Calculated properties

MgO, Ti-Al pair (Ti_Mg–Al_Mg), charge 0, spin 3/2, about C2v symmetry, nucleus: Mg with 6 O at 2.09 to 2.33 Å, 2.95 Å from the atom with the most spin, mean of 2 alike by r2SCAN on HSE06 geometries → quadrupole coupling eQVzz/h of ²⁵Mg 6.31 MHz, net spin on the atom (in its Voronoi cell) 0.033 electrons